DFT results

1. tetragonal Y$_{5}$ScCu$_{4}$ [P4/mmm]: r2SCAN average net Bader charge per Y atom 1.33 e, average net Bader charge per Sc atom -0.27 e, average net Bader charge per Cu atom -1.59 e
2. tetragonal LaMg$_{4}$Zn$_{2}$ [P4$_{2}$/mnm]: r2SCAN average net Bader charge per La atom 1.33 e, average net Bader charge per Mg atom 1.13 e, average net Bader charge per Zn atom -2.87 e
3. HgBeS2 [I-42d]: r2SCAN average net Bader charge per Hg atom 0.60 e, average net Bader charge per Be atom 1.68 e, average net Bader charge per S atom -1.14 e
4. orthorhombic Sc$_{6}$InGa$_{5}$ [Immm]: r2SCAN average net Bader charge per Sc atom 1.36 e, average net Bader charge per In atom -1.18 e, average net Bader charge per Ga atom -1.39 e
5. orthorhombic Ti$_{3}$CoC [Cmcm]: r2SCAN average net Bader charge per Ti atom 1.33 e, average net Bader charge per Co atom -1.91 e, average net Bader charge per C atom -2.08 e
6. orthorhombic BaAg$_{2}$SiSe$_{2}$S$_{2}$ [Fmm2]: r2SCAN+rVV10 average net Bader charge per Ag atom 0.36 e, average net Bader charge per Ba atom 1.51 e, average net Bader charge per Si atom 2.49 e, average net Bader charge per Se atom -1.09 e, average net Bader charge per S atom -1.26 e
7. Ba2YF7 [P21/c]: r2SCAN average net Bader charge per Ba atom 1.74 e, average net Bader charge per Y atom 2.38 e, average net Bader charge per F atom -0.84 e
8. tetragonal EuGdMg$_{2}$ [P4/mmm]: r2SCAN average net Bader charge per Eu atom 0.82 e, average net Bader charge per Gd atom 0.52 e, average net Bader charge per Mg atom -0.67 e
9. orthorhombic K$_{3}$TlPo$_{2}$ [Ibam]: r2SCAN+rVV10 average net Bader charge per K atom 0.77 e, average net Bader charge per Tl atom 0.19 e, average net Bader charge per Po atom -1.25 e
10. rhombohedral CsLiTl$_{2}$Br$_{8}$ [R32]: r2SCAN+rVV10 average net Bader charge per Cs atom 0.87 e, average net Bader charge per Li atom 0.92 e, average net Bader charge per Tl atom 1.07 e, average net Bader charge per Br atom -0.49 e
11. orthorhombic Pd$_{3}$GaO$_{6}$ [Cmmm]: r2SCAN average net Bader charge per Pd atom 1.24 e, average net Bader charge per Ga atom 1.92 e, average net Bader charge per O atom -0.94 e
12. orthorhombic RaGdAgSe$_{3}$ [Cmcm]: r2SCAN+rVV10 average net Bader charge per Ag atom 0.13 e, average net Bader charge per Ra atom 1.50 e, average net Bader charge per Gd atom 1.86 e, average net Bader charge per Se atom -1.16 e
13. La5Fe2Bi [Fmmm]: r2SCAN average net Bader charge per La atom 0.92 e, average net Bader charge per Fe atom -1.42 e, average net Bader charge per Bi atom -1.74 e
14. tetragonal MgInSn$_{2}$ [P4/mmm]: r2SCAN average net Bader charge per Mg atom 1.48 e, average net Bader charge per In atom 0.18 e, average net Bader charge per Sn atom -0.83 e
15. trigonal Li$_{2}$MnBr$_{6}$ [P$\bar{3}$1m]: r2SCAN+U+rVV10 average net Bader charge per Li atom 0.90 e, average net Bader charge per Mn atom 1.44 e, average net Bader charge per Br atom -0.54 e
16. orthorhombic C$_{3}$H$_{10}$Mn$_{2}$N$_{2}$Se$_{2}$ [Cmc2$_{1}$]: r2SCAN+rVV10 average net Bader charge per N atom -1.20 e, average net Bader charge per H atom 0.17 e, average net Bader charge per Mn atom 1.16 e, average net Bader charge per C atom 0.23 e, average net Bader charge per Se atom -1.16 e